Simulation summary

* gaseous Y(tBu)Cl2, name: (tert-butyl)dichloroyttrium: ωB97M-V without VV10//ωB97X-D3(BJ) dipole moment 2.95 D
* gaseous Hf(OH)4: PBE0-D3(BJ) dipole moment 0.01 D, orbital energy of the HOMO -8.64 eV, computed energy difference between the LUMO and the HOMO 8.15 eV, zero-point vibrational energy (ZPVE) 127.1 kJ mol⁻¹, entropy at 298 K and standard pressure 417 J/(mol K), harmonic frequency of the strongest IR band 4024 cm-1
* gaseous WF6(NH3): PBE0-D3(BJ) dipole moment 5.44 D, orbital energy of the HOMO -10.84 eV, computed energy difference between the LUMO and the HOMO 7.40 eV, zero-point vibrational energy (ZPVE) 144.8 kJ mol⁻¹, entropy at 298 K and standard pressure 411 J/(mol K), harmonic frequency of the strongest IR band 670 cm-1
* gaseous GaF3(C2H4), name: (ethylene)trifluorogallium: ωB97M-V without VV10//ωB97X-D3(BJ) dipole moment 4.53 D